First-principles data

According to r2SCAN+rVV10, C16H18ClNO2 [P21] has a theoretical minimum vertical gap between the valence and conduction bands of 4.34 eV.
According to DFT-HSE06, IrPdBaO6 [P312] has a theoretical minimum vertical gap between the valence and conduction bands of 1.93 eV.
At the DFT-HSE06 level, SnSc2Tl2S6 [C2/m] shows a theoretical minimum vertical gap between the valence and conduction bands of 1.75 eV, a theoretical SOC-corrected band gap of 1.19 eV and a theoretical minimum direct band gap with spin-orbit coupling of 1.72 eV.
At the DFT-HSE06 level, TiCaTeO6 [P-31c] shows a theoretical minimum vertical gap between the valence and conduction bands of 4.50 eV, a theoretical SOC-corrected band gap of 4.42 eV and a theoretical minimum direct band gap with spin-orbit coupling of 4.49 eV.